DFT results

At the DFT (PBEsol) level, MgZnCd2S3Se (space group Cm) shows a hole mass (harmonic mean over directions) of 0.331 m_e, a shear modulus (Hill average) of 19.82 GPa, a Young's modulus (Hill average) of 53.65 GPa, a highest zone-centre vibration of the computed cell of 344.8 cm⁻¹, an energy of mixing from MgCd3S3Se and MgZn3S3Se in the Cm structure of 0.133 meV/atom and a Poisson's ratio (Hill average) of 0.353. According to mTASK, ordered ZnS0.8Se0.2 (space group R3m) has a hole mass (harmonic mean over directions) of 0.478 m_e.